Simulation summary

r²SCAN gives bismuth tantalate in No. 2 a density of 9.22 g/cm³, an energy above competing phases of 8 meV/atom and a cohesive energy of 5.99 eV/atom. When BiTaO4 (phase not stated) is measured, the density is 9.149 g/cm³ (from XRD lattice parameters).
r²SCAN gives Re12Fe17 in I-43m a density of 13.34 g/cm³, an energy above competing phases of 179 meV/atom, a cohesive energy of 5.68 eV/atom and a states at Fermi level of 0.59 per eV per atom.
r2SCAN+rVV10 gives Pd3Se2 in No. 155 a density of 8.52 g/cm³, an energy above competing phases of 26 meV/atom, a cohesive energy of 4.05 eV/atom and a states at Fermi level of 0.37 per eV per atom.
r²SCAN predicts that CaCuAs2 in Pnma has a density of 5.28 g/cm³, an energy above competing phases of 28 meV/atom, a cohesive energy of 3.61 eV/atom and a states at Fermi level of 0.50 per eV per atom.